Calculated properties

## Ge-doped InGaZnO4 (R3m, 11.1% of Zn sites substituted, 1.4×10²¹ cm⁻³), layered Ga/Zn ordering, periodically repeated neutral impurities of C_s symmetry, r2SCAN lattice of the pure host crystal, spin-orbit coupling not included
HSE06 on r2SCAN geometries results
remark: not checked against measurements
rigid-band E_F − E_CBM of the pure host at equal electron concentration: 1.896 eV
N(E_F) of the undoped host with rigid bands filled to the same electron concentration: 3e+21 per eV per cm³

## In-doped MgZnO2 (Pmc2₁), 12.5% In_Zn, 2.6×10²¹ cm⁻³, long-range-ordered alloy, regularly spaced neutral dopants, constrained to the pristine r2SCAN cell, no SO coupling
r2SCAN results
remark: not checked against measurements; the Fermi level is uncertain
E_F − E_C: 1.408 eV

## Zn2SnO4 (P4122) with Ti/(Ti+Zn) = 3.12% (7.7×10²⁰ cm⁻³), charge-neutral periodic doping, site bonded to 6 oxygen atoms, cell fixed to the undoped r2SCAN lattice, no spin-orbit interaction
LAK on r2SCAN geometries results
remark: not checked against measurements
rigid-band E_F − E_CBM of the pure host at equal electron concentration: 0.945 eV
N(E_F) of the undoped host with rigid bands filled to the same electron concentration: 1.5e+21 per eV per cm³

## cubic SrTiO3 (Pm-3m) with La/(La+Sr) = 12.5% (2.1×10²¹ cm⁻³), without spin-orbit coupling, periodic arrangement of neutral dopant atoms, undoped bulk r2SCAN cell dimensions
LAK on r2SCAN geometries results
remark: not checked against measurements; forms that distort the whole host were lower
rigid-band E_F − E_CBM of the pure host at equal electron concentration: 0.214 eV
N(E_F) of the undoped host with rigid bands filled to the same electron concentration: 1.7e+22 per eV per cm³

## R3m InGaZnO4 with Sn substituted for 6.25% of the Zn atoms (7.7×10²⁰ cm⁻³), Ga and Zn on separate crystal planes, periodically arranged neutral dopants, cell fixed to the undoped r2SCAN one, spin-orbit interaction omitted
LAK on r2SCAN geometries results
remark: not checked against measurements
rigid-band E_F − E_CBM of the pure host at equal electron concentration: 1.387 eV
N(E_F) of the undoped host with rigid bands filled to the same electron concentration: 2.2e+21 per eV per cm³